{"compound": "rhombohedral Mg₂O₆TaW", "space_group": "R3", "method": "r²SCAN+U", "avg. spin mag. moment per W (own + induced) [μB]": 3}
{"compound": "monoclinic O₄PdScZn", "space_group": "C2/c", "method": "r2SCAN meta-GGA", "enthalpy of formation [eV per atom]": -1.97}